Computed values

HSE06 on r²SCAN geometries gives an O atom (bonded to 2 In, 1 Ga and 1 Zn; to 1 In, 1 Ga and 1 Zn without the defect; 3.98 Å from the defect) at interstitial H (charge -1; as a hydroxyl; nearest metals In at 2.6 Å, Zn at 2.6 Å, Ga at 2.7 Å, In at 2.7 Å and In at 2.7 Å) in am-InGaZnO4 (remark: such values missed their lab check; a learned potential made the glass; metals trap two of the electrons, and in HSE06 such forms are almost never as stable as charge +1; the sign means little, as η is near 1) a ¹⁷O quadrupolar coupling constant C_Q of -2.75 MHz.
scalar-relativistic r²SCAN gives an isolated S⁰–Zr⁰ atom pair (lowest electronic state found, head-on collision, by centre-of-mass energy) (remark: not checked against measurements) a distance of closest approach at 300 eV of 0.782 Å, a distance of closest approach at 1000 eV of 0.532 Å and a distance of closest approach at 3000 eV of 0.3604 Å.